Calculated properties

| compound | symmetry | case | functional | remark | result |
|---|---|---|---|---|---|
| Ga3InP3As | Amm2 | +1% strain applied along the [001] axis | GFN1-xTB (tight binding) | - | frequency of the lowest Γ-point optical mode (negative values denote imaginary frequencies) 49.19 cm^-1 |
| In7PAs5Sb | R3m | - | PBEsol | metallic, and in good metals electrons carry most of the heat; the lattice part leaves out scattering by electrons, so may be too high | frequency of the lowest Γ-point optical mode (negative values denote imaginary frequencies) 22.71 cm^-1; lattice thermal conductivity at 300 K, averaged over x, y and z 9.618 W m⁻¹ K⁻¹; κL (⊥ c, 300 K) 10.24 W m⁻¹ K⁻¹; mean κ_lat of the monoisotopic crystal at T = 300 K 9.640 W m⁻¹ K⁻¹ |